Relaxed structures from a DFT study of the reaction Rh(EtCp)(cod)* + O* → Rh(cyclo[C(CHCH3)CHCHCHCH])(cod)* + OH* on Rh(111) precovered with 7.6 O per nm²

They can include metastable forms and reference structures, such as a clean host or a free molecule. Learned potentials proposed many of the starting structures, and made any amorphous part.

A slab (O12Rh100), relaxed in rev-vdW-DF2 with the first 50 atoms held:
112
Lattice="13.4753 0 0 -6.7377 11.67 0 0 0 27.5" pbc="T T F"
Rh 0 1.556 6
Rh 2.695 1.556 6
Rh 5.39 1.556 6
Rh 8.085 1.556 6
Rh 10.78 1.556 6
Rh -1.347 3.89 6
Rh 1.348 3.89 6
Rh 4.043 3.89 6
Rh 6.738 3.89 6
Rh 9.433 3.89 6
Rh -2.695 6.224 6
Rh 0 6.224 6
Rh 2.695 6.224 6
Rh 5.39 6.224 6
Rh 8.085 6.224 6
Rh -4.043 8.558 6
Rh -1.347 8.558 6
Rh 1.348 8.558 6
Rh 4.043 8.558 6
Rh 6.738 8.558 6
Rh -5.39 10.892 6
Rh -2.695 10.892 6
Rh 0 10.892 6
Rh 2.695 10.892 6
Rh 5.39 10.892 6
Rh 1.348 0.778 8.2
Rh 4.043 0.778 8.2
Rh 6.738 0.778 8.2
Rh 9.433 0.778 8.2
Rh 12.128 0.778 8.2
Rh 0 3.112 8.2
Rh 2.695 3.112 8.2
Rh 5.39 3.112 8.2
Rh 8.085 3.112 8.2
Rh 10.78 3.112 8.2
Rh -1.347 5.446 8.2
Rh 1.348 5.446 8.2
Rh 4.043 5.446 8.2
Rh 6.738 5.446 8.2
Rh 9.433 5.446 8.2
Rh -2.695 7.78 8.2
Rh 0 7.78 8.2
Rh 2.695 7.78 8.2
Rh 5.39 7.78 8.2
Rh 8.085 7.78 8.2
Rh -4.043 10.114 8.2
Rh -1.347 10.114 8.2
Rh 1.348 10.114 8.2
Rh 4.043 10.114 8.2
Rh 6.738 10.114 8.2
Rh 1.354 2.332 10.339
Rh 0.013 4.675 10.342
Rh 5.388 4.67 10.336
Rh -2.698 9.326 10.339
Rh 5.375 9.329 10.337
Rh 8.067 9.322 10.349
Rh 5.388 -0.001 10.389
Rh 8.07 0.01 10.364
Rh 10.785 0 10.379
Rh -1.351 2.34 10.384
Rh 4.042 2.34 10.361
Rh 6.748 2.335 10.379
Rh 9.436 2.36 10.36
Rh -2.683 4.671 10.365
Rh 2.694 4.676 10.397
Rh 8.08 4.666 10.369
Rh -1.353 7.014 10.382
Rh 1.351 7.004 10.387
Rh 4.046 7.004 10.382
Rh 6.734 7.001 10.403
Rh 9.429 6.997 10.399
Rh 0.003 9.329 10.361
Rh 2.699 9.349 10.37
Rh -4.036 11.666 10.355
Rh 6.735 11.669 10.378
Rh 2.695 1.544 12.518
Rh 5.399 1.537 12.545
Rh -0.002 1.514 12.577
Rh 8.108 1.615 12.593
Rh 10.786 1.594 12.571
Rh 1.362 3.853 12.588
Rh 9.46 3.918 12.597
Rh 2.622 6.196 12.65
Rh -0.003 6.267 12.568
Rh 1.338 8.546 12.631
Rh -4.109 8.581 12.595
Rh -1.367 8.573 12.592
Rh 6.703 8.563 12.575
Rh -5.401 10.938 12.557
Rh 5.424 10.918 12.579
Rh 3.988 3.814 12.672
Rh 6.752 3.841 12.705
Rh -1.324 3.862 12.699
Rh 5.365 6.206 12.664
Rh -2.676 6.31 12.666
Rh 8.104 6.288 12.664
Rh 4.063 8.598 12.693
Rh -2.731 10.934 12.675
Rh -0.049 10.947 12.662
Rh 2.718 10.973 12.652
O 3.959 5.401 13.849
O 9.46 5.42 13.85
O 1.341 10.147 13.815
O 9.456 0.932 13.869
O 0.1 3.017 13.86
O 5.361 2.964 13.876
O -1.268 5.518 13.855
O 6.757 5.479 13.852
O 2.671 7.775 13.861
O 5.487 9.422 13.873
O -4.168 10.116 13.852
O -1.389 10.069 13.86
